DFT results

At the r2SCAN level, O at the Σ5 (310)[001] symmetric tilt grain boundary in fcc Au (most stable interstitial site, one solute atom per 0.54 nm²) (remark: this method missed its lab check; may depend strongly on the coverage) shows a segregation energy relative to an interstitial site in bulk Au (negative = favorable segregation) of -0.59 eV.